compound & symmetry & system & theory & remark & ⁹¹Zr anisotropic hyperfine coupling constant b (A∥ = a + 2b) [MHz] \\
\hline
monoclinic ZrO2 & P21/c & Si on Zr's site next to Ta on Zr's site, charge 0, spin 1/2, about C1 symmetry, nucleus: Zr with 7 O at 2.04 to 2.28 Å, 3.47 Å from the atom with the most spin & PBEsol on HSE06 geometries & hardly checked against measurements for such a metal; this charge is never the stable one; the isotropic part lacks core polarization & -1.37 \\